First-principles data

hexagonal zinc metatitanate, (112̄0) face, 7.6-Å-thick slab / GGA-PBEsol / E_surf: 1.09 J m-2
elemental silicon (Si) [#12], (001) face, H-capped slab of thickness 7.9 Å / GGA-PBE / electron affinity: 3.76 eV
Mg3SSeTe [P3m1] / GGA-PBEsol / volume: 27.1 Å³/atom
Cd₄Zn₂SSe₅ [#156], Mg on the Zn site (site 2 of 2), 1 in every 6 substituted / GGA-PBEsol / energy of substitution: -1.22 eV
LaCuSb₂ [#129], (100) face, 6.6-Å-thick slab / PBE+D3 (remark: doubtful) / near-Fermi-level density of states (DOS, window half-width ≈ 0.2 eV): 0.559 states/eV per atom
Hf₃S₄Se₂ [#12], two-dimensional crystal, 2 layers thick / PBE+D3(BJ) / electron affinity: 5.11 eV
Mo₂STe₃ [#156], neutral S monovacancy, simulation box of 24 atoms / LDA (remark: doubtful) / net spin magnetization integrated over the cell: 0.124 μB / max. atomic spin moment ms: 0.041 μB
Mg6SeSTe4 [C2/m] / GGA-PBE (remark: doubtful: it includes the strain energy of another functional's geometry) / E_mix (ref. Mg₃SeTe₂ and Mg₃STe₂, both Immm): 0.604 meV/atom